Experimentally, PtS2 (P-3m1) has a band gap of 0.95 eV (layer-type structure).
Task: estimate the optB88-vdW result for 1T-PtS2.
Answer: theoretical widest band gap in the vicinity of the Fermi level 0.494 eV and theoretical E_gap (HOMO-LUMO) 0.494 eV

Task: estimate the HSE06 result for CaRhGeSi2 (I4mm).
Answer: theoretical electronic band gap 0.0 eV

Task: estimate the HSE06 result for a neutral indium monovacancy (next to 4 P) in In8P6AsSb (Amm2) (vs. pure elements, 32 atoms/cell) (remark: doubtful: it includes the strain energy of another functional's geometry).
Answer: formation energy 5.3 eV

Task: estimate the PBEsol result for a lanthanum-for-calcium substitution in SrCaGaSi (Amm2) (1 out of 7) (remark: doubtful: it relaxed to a cell whose proportions differ from the given one's by over 8%).
Answer: density of states N(E) averaged over approximately E_F ± 0.4 eV 0.474 states/eV per atom

Q: What does OFR2 give for a lead-for-indium substitution (site 1 of 2) in YScInN3 (C2) (1 out of 6)?
A: The total magnetization of the cell is 0.925 Bohr magnetons and the highest spin moment of any atom is 0.193 Bohr magnetons.

Q: What does PET-OMAD-S (machine-learned potential) give for Ag2SiSeTe2 (Cmc21)?
A: The Θ_D (elastic) is 168.3 K.

Task: estimate the PET-OMat-S (machine-learned potential) result for a tantalum-for-titanium substitution in Zr2TiGa2 (C2/m) (1 out of 7).
Answer: substitution energy 0.4 eV

Task: estimate the SCAN+rVV10 result for 9R-BaGeO3.
Answer: electron band mass 0.34 m₀